DFT results

## neptunium tetraboride (P4/mbm)
r2SCAN meta-GGA results
maximum atomic magnetic moment μ$_{max}$: 3.31 Bohr magnetons
saturation magnetization: 0.00 T
magnitude of the spin polarisation of the Fermi-level density of states: 0.0 %
lowest energy among non-FM spin configurations, referenced to FM: -158 meV per magnetic atom

## LiNi$_{2}$FeO$_{4}$ (I4/mmm)
r²SCAN+rVV10 results
maximum atomic magnetic moment μ$_{max}$: 3.84 Bohr magnetons
saturation magnetization: 0.00 T
lowest energy among non-FM spin configurations, referenced to FM: -187 meV per magnetic atom

## LiMoO$_{2}$ (Fd$\bar{3}$m)
r²SCAN+U results
maximum atomic magnetic moment μ$_{max}$: 1.70 Bohr magnetons
saturation magnetization: 0.00 T
lowest energy among non-FM spin configurations, referenced to FM: -260 meV per magnetic atom

## Mn$_{3}$Rh$_{4}$Sn (I4/mmm)
r2SCAN meta-GGA results
maximum atomic magnetic moment μ$_{max}$: 3.96 Bohr magnetons
saturation magnetization: 1.36 T
magnitude of the spin polarisation of the Fermi-level density of states: 45 %
lowest energy among non-FM spin configurations, referenced to FM: 45.8 meV per magnetic atom